First-principles data

## Ta_Al at the Σ5 (310)[001] STGB of CsCl-type IrAl, A = 0.85 nm² per solute
DFT-PBEsol results
remark: not checked against measurements
solute binding energy at the most stable site relative to a substitutional site in bulk IrAl, negative if bound: -1.56 eV